First-principles data

ScGaN2 (space group P4/mmm), (100) in-plane biaxial strain of +0.5%; GGA-PBE; lattice constant c 4.465 Å; density 5.454 g/cm³; mean distance to the nearest neighbour 2.206 Å; shortest distance from N to its first shell of neighbours 2.206 Å; longest distance from N to its first shell of neighbours 2.233 Å; strain normal to the (100) plane -0.229 %
1T-platinum ditelluride, (10-10) in-plane biaxial strain of -1.5%; GGA-PBE; lattice constant c 5.302 Å; density 9.813 g/cm³; mean distance to the nearest neighbour 2.714 Å; shortest distance from Pt to its first shell of neighbours 2.714 Å; longest distance from Pt to its first shell of neighbours 2.730 Å; strain normal to the (10-10) plane 0.898 % [measured: unstrained PtTe2 (CdI2 type, P-3m1): a = 4.01, c = 5.201 Å; unstrained PtTe2 (moncheite, P-3m1): density = 10.16 g/cm³]
CrTiCN (space group P4/mmm), -1% [100] uniaxial strain; LDA (remark: not the ground state); lattice constant c 4.058 Å; density 5.984 g/cm³; mean distance to the nearest neighbour 2.029 Å; shortest distance from C to its first shell of neighbours 2.029 Å; longest distance from C to its first shell of neighbours 2.075 Å; mean transverse strain 0.250 %
skippenite (Bi2Se2Te) (space group R-3m), -0.8% [11-20] uniaxial strain; PBE+D3(BJ) (remark: doubtful); lattice constant c 28.95 Å [measured: unstrained Bi2Se2Te (tetradymite type, R-3m): a = 4.218, c = 29.24 Å]
potassium hydrogen fluoride (space group I4/mcm), +1.5% [100] uniaxial strain; LDA; lattice constant c 6.481 Å; density 2.659 g/cm³; mean distance to the nearest neighbour 1.519 Å; shortest distance from F to its first shell of neighbours 1.144 Å; longest distance from F to its first shell of neighbours 1.144 Å; mean transverse strain -0.490 % [measured: unstrained KHF2 (F5_2 type, I4/mcm): a = 5.68, c = 6.82 Å; unstrained KHF2 (tetragonal, I4/mcm): density = 2.37 g/cm³ (298 K)]
O3-sodium cobalt oxide, +1% [1-100] uniaxial strain; GGA-PBEsol; lattice constant c 15.34 Å; density 5.075 g/cm³; mean distance to the nearest neighbour 2.023 Å; shortest distance from Co to its first shell of neighbours 1.926 Å; longest distance from Co to its first shell of neighbours 1.935 Å; mean transverse strain -0.250 % [measured: unstrained NaCoO2 (rhombohedral, ABCABC oxygen packing, R-3m): a = 2.88, c = 15.58 Å (powder)]
Cs2Li2TeSe3 (space group P3m1), at 0.5 GPa; GGA-PBE (remark: doubtful); lattice constant c 11.78 Å; mean distance to the nearest neighbour 2.948 Å
Pb2SSe (space group R-3m), (10-10) in-plane biaxial strain of +2.4%; GGA-PBE; lattice constant c 21.66 Å; density 7.443 g/cm³; mean distance to the nearest neighbour 3.039 Å; shortest distance from Se to its first shell of neighbours 3.111 Å; longest distance from Se to its first shell of neighbours 3.131 Å; strain normal to the (10-10) plane -2.092 %